## protactinium antimonide (PaSb<sub>2</sub>) (P4/nmm, tetragonal)
rev-vdW-DF2 results
energy of formation: -0.53 eV/atom

## bismuth cobalt oxide (BiCo<sub>3</sub>O<sub>8</sub>) (P4<sub>1</sub>, tetragonal)
r2SCAN+U results
calculated band gap: 1.09 eV

## zinc blende BeTe
SCAN results
net moment: 0.00 μB/atom

## rubidium vanadium bromide (RbVBr<sub>3</sub>) (P6<sub>3</sub>/mmc, hexagonal)
r2SCAN meta-GGA results
energy of formation: -1.61 eV/atom

## intermetallic CaGdHg<sub>2</sub> (Fm-3m, cubic)
r2SCAN+rVV10 results
net moment: 0.00 μB/atom

## titanium vanadium oxide (TiV<sub>3</sub>O<sub>9</sub>) (C2/m, monoclinic)
r2SCAN+U results
energy of formation: -2.55 eV/atom

## AgCd2AlS4 (Pmn21)
r2SCAN+rVV10 results
energy of formation: -0.84 eV/atom

## BaSrYSbO<sub>6</sub> (F-43m, cubic)
r2SCAN meta-GGA results
density: 6.02 g/cm³
energy above competing phases: 27 meV/atom
cohesive energy: 5.68 eV/atom

## barium strontium bismuth oxide (Ba<sub>2</sub>Sr<sub>2</sub>Bi<sub>2</sub>O) (I4/mmm, tetragonal)
r2SCAN+rVV10 results
density: 6.22 g/cm³
energy above competing phases: -49 meV/atom
cohesive energy: 4.11 eV/atom

## AgGa<sub>3</sub>As<sub>2</sub>Se<sub>2</sub> (P-4m2, tetragonal)
r2SCAN meta-GGA results
net moment: 0.00 μB/atom

## magnesium nickel silicide (MgNi<sub>2</sub>Si<sub>2</sub>) (I4/mmm, tetragonal), (001) surface plane, NSP calculation
r2SCAN meta-GGA results
surface energy: 1.43 J/m2

## intermetallic Ti<sub>3</sub>MoIr<sub>2</sub> (Cmmm, orthorhombic)
r2SCAN meta-GGA results
calculated band gap: 0.00 eV

## Cu<sub>2</sub>In<sub>2</sub>Se<sub>3</sub>S (C2, monoclinic)
r2SCAN meta-GGA results
net moment: 0.00 μB/atom

## yttrium indium oxide (YInO<sub>3</sub>) (Pm-3m, cubic)
HSE06 hybrid DFT results
net moment: 0.00 μB/atom

## Ge2Se3 (P21/c)
r2SCAN+rVV10 results
net moment: 0.00 μB/atom

## molybdenum nickel germanide (Mo<sub>2</sub>Ni<sub>3</sub>Ge) (P6<sub>3</sub>/mmc, hexagonal)
r2SCAN meta-GGA results
shear modulus: 126 GPa
Young's modulus: 323 GPa

## iron iridium oxide (FeIrO<sub>4</sub>) (I4<sub>1</sub>md, tetragonal)
r2SCAN meta-GGA results
bulk modulus: 223 GPa

## SrWN3 (P1), (010) surface
r2SCAN meta-GGA results
remark: may be polar
surface energy: 1.22 J/m2

## zirconium cobalt phosphide (Zr<sub>2</sub>CoP) (P2<sub>1</sub>/m, monoclinic)
r2SCAN meta-GGA results
volume: 16.7 Å³/atom

## ordered MgSe<sub>0.2</sub>S<sub>0.8</sub> (R-3m, rhombohedral)
HSE06 hybrid DFT results
calculated band gap: 2.94 eV

## intermetallic Er<sub>2</sub>RuIr<sub>3</sub> (P6<sub>3</sub>/mmc, hexagonal)
r2SCAN meta-GGA results
remark: 4f moments left out
net moment: 0.00 μB/atom

## ordered Zr<sub>0.75</sub>Ti<sub>0.25</sub>N (R-3m, rhombohedral)
DFT (PBEsol) results
calculated band gap: 0.00 eV

## barium indium ruthenium oxide (Ba<sub>2</sub>InRuO<sub>6</sub>) (P-3m1, trigonal)
HSE06 hybrid DFT results
calculated least direct gap: 2.65 eV

## lutetium aluminum oxide (Lu<sub>3</sub>AlO<sub>6</sub>) (R-3, rhombohedral), (0001) surface plane
r2SCAN meta-GGA results
surface energy: 1.67 J/m2

## intermetallic Mg<sub>2</sub>Ni<sub>7</sub> (C2/m, monoclinic)
DFT (PBEsol) results
bulk modulus: 151 GPa

## PrInTe2 (R-3m), (0001) surface
r2SCAN+rVV10 results
surface energy: 0.27 J/m2

## nickel phosphide (Ni<sub>3</sub>P) (Pm-3m, cubic)
r2SCAN meta-GGA results
remark: the magnetic order is undecided
largest atomic moment: 0.43 μB
magnetisation: 0.36 T
size of the spin polarisation at Fermi level: 29 %
lead of parallel spins over the best other order: 4 meV per magnetic atom

## copper manganese selenide (Cu<sub>4</sub>MnSe<sub>4</sub>) (P-43m, cubic)
r2SCAN meta-GGA results
density: 5.83 g/cm³
energy above competing phases: 49 meV/atom
cohesive energy: 3.53 eV/atom
states at Fermi level: 0.46 per eV per atom

## ZnInAsTe (R3m, rhombohedral)
HSE06 hybrid DFT results
calculated least direct gap: 1.02 eV
calculated band gap with spin-orbit coupling: 0.81 eV

## titanium iron silicide (TiFeSi) (P-62m, hexagonal), (140) surface plane
r2SCAN meta-GGA results
surface energy: 2.37 J/m2

## gadolinium iron iodide (Gd<sub>2</sub>Fe<sub>2</sub>I) (P6<sub>3</sub>/mmc, hexagonal)
DFT (PBEsol) results
remark: the magnetic order is undecided
net moment: 2.49 μB/atom

## cubic antiperovskite Na<sub>3</sub>OCl
AFQMC on cohesion (with the RPA's size correction) results
cohesive energy by AFQMC: 3.174 eV per atom
share of the cohesive energy that comes from correlation: 36 %